HSE06 hybrid DFT run on MgO, Nb_Mg center, lowest-energy structure taken separately for each charge (remark: not checked against measurements) finished: (3+/2+) thermodynamic transition level above the valence band edge = 2.67 eV
r2SCAN+rVV10 with HSE06 band edges run on zinc-blende InP (F-43m), Ba on In's site (remark: this method missed its lab check) finished: (0/-) thermodynamic transition level above the valence band edge = 0.72 eV, (0/-) thermodynamic transition level below the conduction band edge = 0.70 eV
DD-r2SCAN run on monoclinic HfO2 (P21/c), La on Hf's site next to a vacancy of O, on the O site with 3 Hf neighbours at a mean 2.08 Å, net spin 0 μB at charge -1 and 1 μB at charge -2 finished: (-/2-) thermodynamic transition level above the valence band edge = 5.99 eV, (-/2-) thermodynamic transition level below the conduction band edge = 0.59 eV
DD-RSH-CAM run on rutile TiO₂ (P4₂/mnm), Pd_Ti center (remark: less sure for a partly filled d or f shell; a lower state may be missing) finished: (2-/4-) thermodynamic transition level above the valence band edge = 3.60 eV, (2-/4-) thermodynamic transition level below the conduction band edge = 0.48 eV
HSE06 hybrid DFT run on HfZrO4 (Cmmm), interstitial H (remark: a lower state may be missing; the carriers may be the host's own; the host's gap may be too narrow) finished: (+/-) thermodynamic transition level above the valence band edge = 4.15 eV, (+/-) thermodynamic transition level below the conduction band edge = 1.16 eV
r2SCAN with HSE06 band edges run on baddeleyite (ZrO₂), B_O center, 4e site, 3 Zr + 1 O neighbors, mean distance 2.21 Å (remark: an unsure finite-size correction; the host's gap may be too narrow) finished: (5+/3+) thermodynamic transition level above the valence band edge = 3.23 eV, (5+/3+) thermodynamic transition level below the conduction band edge = 1.98 eV
HSE06 hybrid DFT run on beta-Ga₂O₃, N_O center, 4-fold Ga-coordinated O site, mean distance 2.01 Å, total magnetic moment 1 μB for q = 0 and 0 μB for q = -1, metastable configuration for q = 0 finished: (0/-) thermodynamic transition level above the valence band edge = 1.70 eV, (0/-) thermodynamic transition level below the conduction band edge = 2.51 eV; vs measured: Ga2O3 (β, C2/m): defect level above the valence band 0.165 eV (film, for N, acceptor)
HSE06 hybrid DFT run on free-standing 2H-WSe₂ monolayer with C replacing one Se atom and a neighbouring Se atom missing from the same plane (remark: such values missed their lab check) finished: (-/2-) thermodynamic transition level above the valence band edge = 2.13 eV, (-/2-) thermodynamic transition level below the conduction band edge = -0.05 eV, (-1/-2) transition level referenced to vacuum = -3.35 eV
r2SCAN with HSE06 band edges run on trigonal YOF, Si_F center (remark: an unsure finite-size correction; the carriers may be the host's own; a charge may not be stable; the host's gap may be too narrow; the carriers probably lie mostly on the host's atoms) finished: (3-/4-) thermodynamic transition level above the valence band edge = 6.23 eV, (3-/4-) thermodynamic transition level below the conduction band edge = 0.41 eV
HSE06 hybrid DFT run on B-site Mg substitutional in a freestanding hexagonal BN sheet (remark: a charge is only barely stable; such values missed their lab check) finished: (+/0) thermodynamic transition level above the valence band edge = 0.00 eV, (+1/0) transition level referenced to vacuum = -6.57 eV
r2SCAN meta-GGA run on a-InGaZnO (In:Ga:Zn = 4:1:1) with one O atom replaced by N, O site with Ga–O = 1.98 Å and In–O = 2.11, 2.23, 2.43 Å before defect formation (remark: a learned potential made the glass; not checked against measurements, and a related check on crystals missed; one site in one model) finished: (+/-) thermodynamic transition level above the valence band edge = 0.84 eV
HSE06 hybrid DFT run on monoclinic InGaZnO₄ (P2/m), V_Zn–Hᵢ, no cation disorder, net spin moment per supercell 1 μB in charge state +2 and 0 μB in charge state +1 finished: (2+/+) thermodynamic transition level above the valence band edge = 0.30 eV, (2+/+) thermodynamic transition level below the conduction band edge = 2.72 eV
r2SCAN+rVV10 with spin–orbit coupling run on Cr on Mo's site beside O on S's site in free-standing monolayer 2H-MoS2 (remark: its spin or shape changed in this method; such values missed their lab check) finished: (+/0) thermodynamic transition level above the valence band edge = -0.22 eV, (+/0) thermodynamic transition level below the conduction band edge = 1.95 eV, (+1/0) transition level referenced to vacuum = -6.34 eV, (0/-) thermodynamic transition level above the valence band edge = 1.47 eV, (0/-) thermodynamic transition level below the conduction band edge = 0.26 eV, (0/-1) transition level referenced to vacuum = -4.65 eV
r2SCAN+rVV10 with HSE06 band edges run on orthorhombic GeAsSe (Pnna), Coᵢ center (remark: a lower state may be missing; less sure for a partly filled d or f shell) finished: (2+/+) thermodynamic transition level above the valence band edge = 0.57 eV, (2+/+) thermodynamic transition level below the conduction band edge = 1.70 eV
r2SCAN with HSE06 band edges run on ferroelectric LiTaO3 (R3c), Ru on Li's site (remark: less sure for a partly filled d or f shell; an unsure finite-size correction; the host's gap is unsure) finished: (4+/3+) thermodynamic transition level above the valence band edge = 2.08 eV, (4+/3+) thermodynamic transition level below the conduction band edge = 3.36 eV
dielectric-dependent range-separated hybrid r2SCAN run on N on S's site beside N on S's site in the same plane in free-standing monolayer 2H-WS2 (remark: such values missed their lab check) finished: (0/-) thermodynamic transition level above the valence band edge = 1.43 eV, (0/-) thermodynamic transition level below the conduction band edge = 1.50 eV, (0/-1) transition level referenced to vacuum = -5.00 eV, (-/2-) thermodynamic transition level above the valence band edge = 2.50 eV, (-/2-) thermodynamic transition level below the conduction band edge = 0.43 eV, (-1/-2) transition level referenced to vacuum = -3.93 eV